ωB97M-V//ωB97X-D3(BJ) run on gaseous MoCp2⁺, quartet, cation of: bis(cyclopentadienyl)molybdenum (remark: the doublet is spin-contaminated, so the true gap may differ much) finished: electronic spin-state splitting E_doublet − E_quartet = 0.59 eV
ωB97M-V//ωB97X-D3(BJ) run on gaseous PtO⁺, quartet, cation of: platinum monoxide (remark: the doublet is spin-contaminated, so the true gap may differ much) finished: electronic spin-state splitting E_doublet − E_quartet = 0.30 eV
B2GP-PLYP-D3(BJ)//ωB97X-D3(BJ) run on gaseous TaH2Cl⁻, quartet, anion of: chlorodihydridotantalum (remark: a ground state's spin is unsure) finished: electronic spin-state splitting E_doublet − E_quartet = 0.11 eV
PBE0-D3(BJ)//ωB97X-D3(BJ) run on gaseous IrCp(thf)⁻, quartet, in loosely held pieces, anion of: (cyclopentadienyl)(tetrahydrofuran)iridium (remark: a ground state's spin is unsure) finished: electronic spin-state splitting E_doublet − E_quartet = 0.13 eV
PBE0-D3(BJ)//ωB97X-D3(BJ) run on gaseous NiOF, name: fluorooxonickel (remark: the doublet is spin-contaminated, so the true gap may differ much) finished: electronic spin-state splitting E_doublet − E_quartet = 0.37 eV
r2SCAN-D4//ωB97X-D3(BJ) run on gaseous MoCl4(PMe3)⁻, quartet, anion of: tetrachloro(trimethylphosphine)molybdenum (remark: the doublet is spin-contaminated, so the true gap may differ much) finished: electronic spin-state splitting E_doublet − E_quartet = 0.50 eV
r2SCAN-D4//ωB97X-D3(BJ) run on gaseous NbO, name: niobium monoxide (remark: the doublet is spin-contaminated, so the true gap may differ much) finished: electronic spin-state splitting E_doublet − E_quartet = 0.43 eV
r2SCAN-D4//ωB97X-D3(BJ) run on gaseous Ti(NH2), name: amidotitanium (remark: the doublet is spin-contaminated, so the true gap may differ much) finished: electronic spin-state splitting E_doublet − E_quartet = 0.42 eV